DFT results

Within r2SCAN+rVV10, the reaction ZrCl4 → ZrCl3* + Cl* (dissociative adsorption) on anatase TiO<sub>2</sub>(101), bare (1.16 nm² cell) is found to have a change in the outward cell dipole on forming the adsorbed products, relative to the surface before the step of -0.40 e Å.
The reaction O-H* + Ta(OEt)5 → O-Ta(OEt)4* + EtOH (first ligand exchange) on hydroxylated α-Al2O3(0001), with 15.3 bridging OH per nm² (1.37 nm² cell) was studied in r2SCAN+rVV10 (remark: crowded by its periodic images), where its change in the slab's outward dipole per supercell on going from the initial surface to the saddle point equals 0.07 e Å.